- TaH$_{2}$ (100) [Fm-3m], terminated by 2 H, with Ta beneath: r²SCAN work function 4.93 eV
- CuNbO$_{3}$ [P2$_{1}$/c], N-for-O substitution, site 4e at 0.05 0.06 0.81: r2SCAN with HSE06 band edges unpaired electrons (charge +1) 0.00, unpaired electrons (charge 0) 1, unpaired electrons (charge -1) 0.00